Simulation summary

[r²SCAN+rVV10] clean Mo(110), surface Mo atom (bonded to 10 Mo, and to Ti of the adsorbate; level with the adsorbate-free surface's top heavy atom; one of 2 alike) beside the adsorbed product of the step Ti(NMe2)3* → Ti(NMe2)2* + NMe2* (earlier: Ti(NMe2)4 dissociates at its bond to NMe2), adsorbate coverage of 0.89 per nm² (remark: the product may have lower forms): shortest Mo-Mo bond distance = 2.67 Å, upper end of the Mo–Mo bond-length range = 3.18 Å, Mo–Ti bond length to the adsorbate = 2.65 Å